- Sc2InAlN4 (Cmmm), substitutional calcium impurity at the scandium site, 1 in every 8 substituted: PET-OMat-S (machine-learned potential) substitutional energy 3.1 eV